DFT results

Formula  System  Theory  Nearest nonbonded approach of adsorbate H to surface B [Å]
SiMe3(NMe2) adsorbed on a free monolayer of h-BN  adsorbed as the whole molecule, 0.74 per square nanometre  r2SCAN+rVV10  2.76